First-principles data

When a shorted capacitor of polar (Pca21) Hf0.5Zr0.5O2 (111) between N-ended MoN(0001) electrodes (6 cation planes thick, ordered alloy, NiAs-type MoN strained to fit the film, abrupt single-domain model, polarization counted from cubic fluorite) is calculated with TASK on r²SCAN+rVV10 geometries (remark: the same calculation in r2SCAN+rVV10 missed its lab check; the electrode is strained by up to 5.4%; an electrode reconstructed; includes any change in the interface's bonding), the change in the interfacial barrier EC − EF on ferroelectric switching (P away from minus toward the electrode) is 0.32 eV.
We ran r²SCAN+rVV10 on a T-phase (P4mm) PbZr0.5Ti0.5O3 (001) layer between two grounded Al (001) contacts (17 cation planes thick, ending in (Zr,Ti)O2, ordered alloy, fcc Al strained to fit the film, abrupt single-domain model) (remark: this method missed its lab check; carriers spilled into the film in r2SCAN+rVV10, so barriers and fields reflect a pinned band edge, not the interface; includes any change in the interface's bonding) and found that its change in the interfacial barrier EC − EF on ferroelectric switching (P away from minus toward the electrode) is -0.91 eV, its n-type Schottky barrier shift for P away from the electrode relative to P toward it, rescaled to a thick ferroelectric layer is -0.84 eV and its effective screening length is -0.044 Å.